Formula & Space group & Case & Method & Remark & Result \\
\hline
Sr$_{4}$Sb$_{2}$O & I4mm & - & PBEsol & doubtful & static permittivity 26.1 \\
Mn$_{2}$FePtNi$_{8}$ & Cm & - & r2SCAN & - & lattice constant a 8.789 Å; lattice constant b 5.088 Å; lattice constant c 6.207 Å; density 9.936 g/cm³; mean distance to the nearest neighbour 2.495 Å; β of the conventional cell 90.18 ° \\
In3AlSe6 & Cm & Sn substituting for In (4-fold site), 1 in 12 & r2SCAN+D3(BJ) & - & lattice constant a 6.830 Å; lattice constant b 3.930 Å; lattice constant c 19.28 Å; mean distance from the doped site to its 4 nearest neighbours 2.711 Å; change in volume per atom -0.703 % \\
Ga8P2As4BiSb & I-42m & - & PBEsol & - & calculated band gap 0.00 eV \\
Hf$_{2}$Au$_{3}$ & I4/mmm & - & PBEsol & without LO-TO splitting & top optical phonon 144 cm⁻¹ \\
Ir$_{5}$Ge$_{7}$ & I4mm & Ru on the Ir site (Ru$_\text{Ir}$) (5-fold site), substituted fraction x = 1/15 & vdW-DF-cx & - & density of states within about 0.4 eV of the Fermi level 0.405 states/eV per atom \\
Pd5SnSe & P4/mmm & neutral Sn-on-Pd antisite (11-fold site), 28-atom cell, from the pure elements & SG4 & doubtful: it includes the strain energy of another functional's geometry & defect formation energy 0.45 eV \\
Li$_{3}$Tl & Fm$\bar{3}$m & neutral Li vacancy (V$_\text{Li}$) (next to 4 Li and 4 Tl), Li-rich environment, 32 atoms per supercell & HSE06 & doubtful: it includes the strain energy of another functional's geometry & defect formation energy 1.00 eV \\